{"compound": "tetragonal HfTaSi", "space_group": "P4/nmm", "method": "LDA", "remark": "doubtful: it includes the strain energy of another functional's geometry", "ΔHf [eV/atom]": -0.68}
{"compound": "tetragonal Nb₃Zn₂In", "space_group": "P4/mmm", "method": "r2SCAN+SOC", "ΔHf [eV/atom]": -0.09}
{"compound": "orthorhombic NiAl₂", "space_group": "Cmmm", "method": "optB86b-vdW", "remark": "doubtful: it includes the strain energy of another functional's geometry", "ΔHf [eV/atom]": -0.33}
{"compound": "hexagonal Sc₂CSb", "space_group": "P6₃/mmc", "method": "MACE-MPA-0 (machine-learned potential)", "ΔHf [eV/atom]": -0.77}
{"compound": "rhombohedral NbBTe", "space_group": "R3̄m", "method": "r2SCAN+D3(BJ)", "ΔHf [eV/atom]": -0.64}
{"compound": "monoclinic MgZnGeSe₂S₂", "space_group": "C2", "method": "SevenNet-l3i5 (machine-learned potential)", "ΔHf [eV/atom]": -0.70}
{"compound": "hexagonal CdTa₃B₈", "space_group": "P6/mmm", "method": "SevenNet-0 (machine-learned potential)", "ΔHf [eV/atom]": -0.46}
{"compound": "monoclinic K₂SrNi₂S₄", "space_group": "C2/m", "method": "BEEF-vdW", "remark": "doubtful: it includes the strain energy of another functional's geometry", "ΔHf [eV/atom]": -0.99}